Calculated properties

Q: What does r²SCAN+rVV10 give for HF(ads) on bare cubic-phase TaN(100), distorted (coverage 0.65 per nm², reacted: split into F (on Ta) and H (on Ta), 1 F-H bond opened) (remark: the thin slab distorts; the surface is metastable, as it has a lower form)?
A: The shortest bond length between an F atom of the adsorbate and an Ta atom of the surface is 1.90 Å and the shortest bond length between an H atom of the adsorbate and an Ta atom of the surface is 1.78 Å.